Simulation summary

At the DFT-r2SCAN level, a neutral B vacancy defect (Vac_B) (site 5 of 6) in B₃P₂Sb in P3m1, no. 156 (48-atom supercell, elemental reference states) shows a formation enthalpy of 3.41 eV.
At the vdW-DF-C09 level, a (1 0 0) slab of LaFeCoB₂ in I4̄m2, no. 119 (film thickness 7.3 Å) shows a density of states N(E) averaged over approximately E_F ± 0.2 eV of 0.654 states/eV per atom.
According to DFT-PBEsol, a neutral Ru-on-Pt antisite (Ru_Pt) in HfRuPtSi₂ in I4̄m2, no. 119 (45-atom supercell, elemental reference states) has a formation enthalpy of 0.23 eV.
At the DFT-r2SCAN level, Ag-site Au (Au_Ag) (13-fold site) in BaMg₂Ag₄Zn in R3̄m, no. 166 (1-in-16 replacement) shows a unit-cell parameter a of 4.643 Å, a unit-cell parameter c of 29.11 Å, a mean dopant–neighbour distance over the 13 closest atoms of 3.036 Å and a relative change in volume per atom of -0.125 %.